Compound & System & Functional & Remark & Result \\
\hline
layered perovskite Sr5Ti4O13 (Ruddlesden-Popper) with 2 La and 2 Na in place of Sr for every 2 formula units & lowest arrangement found, stress-free, space group P1 & r2SCAN+rVV10 & not checked against measurements; its symmetry isn't settled & effective coordination number (ECN) of lanthanum 10.2; largest deviation of La from its ideal lattice site 0.13 Å; avg. bond distance for Sr 2.699 Å; shortest nearest-neighbour bond length at Sr sites 2.390 Å; effective coordination number (ECN) of strontium 10.3; largest deviation of Sr from its ideal lattice site 0.12 Å \\
La-doped m-HfO2 (P21/c), 6.25 cat% La, with 1.56% compensating O vacancies & clamped to the polar phase's (111) plane at +3% biaxial strain, in its own lowest orientation, one quasi-random Hf30La2O63 cell & r2SCAN+rVV10 & - & effective CN of La 6.1; mean bond length of lanthanum atoms 2.371 Å; effective CN of Hf 6.6; mean bond length of hafnium atoms 2.128 Å; effective CN of O 3.3; mean bond length of oxygen atoms 2.132 Å \\
La,Nb-codoped polar orthorhombic HfO2 (Pca2₁) with 6.25% La and 6.25% Nb on the cation sites & clamped to the polar phase's (001) plane at 0% biaxial strain, in its own lowest orientation, one quasi-random Hf28La2Nb2O64 cell & r2SCAN+rVV10 & - & effective CN of La 6.8; mean bond length of lanthanum atoms 2.368 Å; effective CN of Hf 6.7; mean bond length of hafnium atoms 2.133 Å; effective CN of Nb 6.4; mean bond length of niobium atoms 2.043 Å \\